First-principles data

| Crystal | Symmetry | Theory | Bulk modulus [GPa] |
|---|---|---|---|
| AgPt | No. 129 | DFT (r2SCAN) | 169 |